DFT results

crystal & case & functional & bond order (Wiberg) of the Ge–F linkage to the departing fragment & central Ge atomic charge (IAO) [e] & IAO charge on the leaving F [e] & Ge-O WBO (newly formed bond) \\
\hline
first intermediate in the aqueous cleavage of the Ge-F bond of [GeF4-F]⁻ by water & 3 further explicit waters, in pure water, associative path; at this point: adduct & ωB97M-V/SMD//B3LYP-D4 & 0.51 & 1.88 & -0.62 & 0.44 \\